First-principles data

Q: What does r²SCAN give for a Si vacancy near the interface of nitrided SiO2 on Si0.75Ge0.25(110) strained to Si (at a depth of 8.5 Å in the Si0.75Ge0.25 from interface 1, with 3 Ge + 1 Si as nearest neighbors) (remark: one site in one model; shallow levels aren't counted)?
A: The equilibrium charge state with EF = E_VBM of Si0.75Ge0.25 is 0.00 e and the most stable defect charge when the Fermi energy is at the bottom of the Si0.75Ge0.25 conduction band is -1 e.